MgCdTe<sub>2</sub> (P-4m2), cadmium-on-tellurium antisite defect (Cd<sub>Te</sub>)
functional: r²SCAN+rVV10 with HSE06 band edges
remark: further charges may be stable
(0/2+) thermodynamic transition level above the valence band edge: 1.19 eV
(0/2+) thermodynamic transition level below the conduction band edge: 1.18 eV
(-/0) thermodynamic transition level above the valence band edge: 2.32 eV
(-/0) thermodynamic transition level below the conduction band edge: 0.05 eV

BaAu<sub>2</sub>P<sub>4</sub> (Fddd), oxygen incorporated on the phosphorus sublattice (O<sub>P</sub>)
functional: HSE06
(-/+) thermodynamic transition level above the valence band edge: 0.42 eV
(-/+) thermodynamic transition level below the conduction band edge: 0.26 eV

Ge(SO<sub>3</sub>)<sub>2</sub> (P2<sub>1</sub>/c), carbon incorporated on the oxygen sublattice (C<sub>O</sub>), at (0.28, 0.17, 0.97) on a 4e lattice site
functional: HSE06
(0/+) thermodynamic transition level above the valence band edge: 2.58 eV
(0/+) thermodynamic transition level below the conduction band edge: 2.49 eV
(-/0) thermodynamic transition level above the valence band edge: 4.06 eV
(-/0) thermodynamic transition level below the conduction band edge: 1.01 eV
(2-/-) thermodynamic transition level above the valence band edge: 4.51 eV
(2-/-) thermodynamic transition level below the conduction band edge: 0.56 eV

Nb<sub>2</sub>Pd<sub>3</sub>Se<sub>8</sub> (Pbam), tungsten incorporated on the niobium sublattice (W<sub>Nb</sub>)
functional: DD-RSH-CAM
remark: further charges may be stable
(0/+) thermodynamic transition level above the valence band edge: 0.80 eV
(0/+) thermodynamic transition level below the conduction band edge: 0.20 eV

beta-AgVO3 (Cm), Sr on Ag's site, site 2a at 0.3 0 0.91
functional: r²SCAN with HSE06 band edges
remark: further charges may be stable
(0/+) thermodynamic transition level above the valence band edge: 2.45 eV
(0/+) thermodynamic transition level below the conduction band edge: 0.40 eV

arsenopyrite-type rhodium diantimonide, tellurium incorporated on the antimony sublattice (Te<sub>Sb</sub>), at (0.35, 0.64, 0.13) on a 4e lattice site
functional: r²SCAN with HSE06 band edges
(0/+) thermodynamic transition level above the valence band edge: 0.11 eV
(0/+) thermodynamic transition level below the conduction band edge: 0.01 eV

wurtzite aluminum nitride, oxygen interstitial defect (O<sub>i</sub>)
functional: HSE06
(0/+) thermodynamic transition level above the valence band edge: 1.10 eV
(0/+) thermodynamic transition level below the conduction band edge: 4.49 eV
(2-/0) thermodynamic transition level above the valence band edge: 3.33 eV
(2-/0) thermodynamic transition level below the conduction band edge: 2.27 eV

Ca3AlN3 (P21/c), interstitial H
functional: r²SCAN with HSE06 band edges
remark: further charges may be stable
(-/+) thermodynamic transition level above the valence band edge: 2.43 eV
(-/+) thermodynamic transition level below the conduction band edge: 1.21 eV